First-principles data

At the TM level, the (100) surface of Sr5S4Se in C2/m (6.1 Å film) shows a calculated energy band gap of 0.59 eV.
According to hybrid DFT (HSE06), rock-salt ScP in Fm-3m, cubic has a calculated energy band gap of 0.00 eV. In the lab, it shows a band gap of 1.1 eV.
According to hybrid DFT (HSE06), a thin film exposing the (001) face of ThC (thickness ≈ 8 Å, Y substituted for the outermost Th) has a calculated energy band gap of 0.00 eV.
At the DFT (r2SCAN) level, Ti$_2$V$_2$C$_3$N in R-3m, rhombohedral shows a calculated energy band gap of 0.00 eV.
At the HSE12 level, a thin film exposing the (100) face of Ag$_5$Al$_3$ (t$_{film}$ ≈ 9 Å, surface ∥ parent {103}_tet, Pd replacing the outermost Ag) shows a calculated energy band gap of 0.00 eV.
According to HSE12s, MgV5Ru6 in Immm has a calculated energy band gap of 0.00 eV.
According to DFT-PBEsol, Ti3Al in I4/mmm has a calculated energy band gap of 0.00 eV. When Ti3Al (P63/mmc) is measured, the band gap is 0 eV (metallic, no gap).
According to HISS, a (11-20)-oriented Co$_4$ZnGa$_3$ surface in R-3m, rhombohedral (8.0 Å thin film) has a calculated energy band gap of 0.00 eV.
At the hybrid DFT (HSE06) level, a (10-11)-oriented In$_2$Te$_3$ surface in R-3c, rhombohedral (9.2 Å thin film) shows a calculated energy band gap of 0.98 eV. Measurements on bulk In2Te3 (sphalerite, high-temperature, F-43m) find a band gap of 1.0 eV (298 K, approximate).
At the DFT (r2SCAN) level, a (010)-oriented ScBi$_2$AlO$_6$ surface in P2$_1$/c, monoclinic (8.4 Å thin film) shows a calculated energy band gap of 2.57 eV.
At the v2-sregTM level, the (100) surface of Ti2Ga5 in P4/mbm (18.1 Å film) shows a calculated energy band gap of 0.00 eV.
At the hybrid DFT (HSE06) level, a free-standing 2D crystal of InSiTeS$_2$ shows a calculated energy band gap of 2.31 eV.